Task: estimate the r2SCAN shifted to the HSE06 gap result for Am3NbO6 [P21/c].
Answer: refractive index at 589 nm (along b) 2.73, refractive index at 589 nm (perpendicular to the ab plane) 3.04 and refractive index at 589 nm (along a) 3.35

Task: estimate the r2SCAN+U+rVV10 shifted to the HSE06 gap result for NiF3 [P2/m].
Answer: refractive index at 589 nm (perpendicular to the ab plane) 1.39, refractive index at 589 nm (along b) 1.44 and refractive index at 589 nm (along a) 1.53

Q: What does r2SCAN+rVV10 shifted to the HSE06 gap give for BaCa3Te4 [P6_3/mmc]?
A: The refractive index at 589 nm (across c) is 2.58 and the refractive index at 589 nm (along c) is 2.66.

Q: What does r2SCAN shifted to the HSE06 gap give for Na2CdCl4 [Pbam]?
A: The refractive index at 589 nm (along a) is 1.72, the refractive index at 589 nm (along b) is 1.73 and the refractive index at 589 nm (along c) is 1.73.